Computed values

| Crystal | Symmetry | Case | Functional | Remark | Surface energy γ [J/m²] | measured |
|---|---|---|---|---|---|---|
| Co17 Ir3 Th4 (101̄0) surface | #189 | - | DFT-r2SCAN | - | 1.92 | - |
| Al1 Fe2 Pt2 Rh1 (111) surface | #10 | - | DFT-r2SCAN | - | 1.83 | - |
| fcc platinum (100) surface | - | - | DFT-r2SCAN | - | 2.09 | Pt (Fm-3m): mean surface energy = 2.28 J/m² (at the melting point) |
| B8 O21 Rb16 (111̄) surface | #1 | - | DFT-r2SCAN | - | 0.33 | - |
| Ag4 Ba1 S8 Si2 Sr1 (101) surface | #16 | - | r²SCAN+rVV10 | perhaps lowered by a distortion | 0.68 | - |
| BaHgSe2 | Pmc21 | (110) surface | r²SCAN+rVV10 | - | 0.58 | - |
| O4 Ti1 Tl4 (123) surface | #86 | - | r²SCAN+rVV10 | - | 0.37 | - |
| K4 Se4 Sn1 (011) surface | #62 | - | DFT-r2SCAN | - | 0.20 | - |
| Ir3 O14 Pb4 Pt1 (101̄1) surface | #166 | - | DFT-PBEsol | - | 1.05 | - |
| Bi1 Ga1 Sn2 (001) surface | #122 | - | r²SCAN+rVV10 | - | 0.62 | - |
| Al1 Ca2 F1 O4 Sr1 (112) surface | #140 | - | DFT-r2SCAN | - | 1.26 | - |
| Ca1 O32 S1 Sc7 V7 (021) surface | #8 | - | DFT-r2SCAN | - | 0.80 | - |